AlCu3Co [I4mm, no. 107], (110) facet, 5.6 Å film by DFT (LDA) (remark: doubtful: it includes the strain energy of another functional's geometry) → γ_surf 1.89 J/m²
Ru5Sc6Ge [Immm, no. 71], (001) facet, 13.5 Å film by r2SCAN+D3(BJ)-ATM+SOC (remark: doubtful: it includes the strain energy of another functional's geometry) → γ_surf 2.43 J/m²